DFT results

compound & symmetry & theory & remark & ΔE$_{mix}$ vs. R$\bar{3}$m Bi$_2$Te$_3$ and R$\bar{3}$m Bi$_2$Se$_3$ [meV atom⁻¹] \\
\hline
Bi4Te3Se3 & R-3m & LDA (VWN) & doubtful: it includes the strain energy of another functional's geometry & 8.920 \\